DFT results

Crystal  Symmetry  Case  Theory  Remark  Franck–Condon relaxation energy in charge state 0 after a vertical transition from charge state -1 [eV]  Huang–Rhys factor for lattice relaxation after the charge-state change -1 → 0, evaluated in charge state 0  Effective harmonic phonon energy of the q = 0 potential energy curve in the 0/-1 configuration coordinate diagram [meV]  Effective harmonic phonon energy of the q = -1 potential energy curve in the 0/-1 configuration coordinate diagram [meV]  FWHM at 0 K of the luminescence from hole capture by a centre of charge -1 [eV]
HfO2  Pca21  silicon on the hafnium site, net spin moment: 0 μB for charge 0, 1 μB for charge -1, metastable defect configuration for charge 0  HISS  such values missed their lab check  2.32  52  42  27  0.49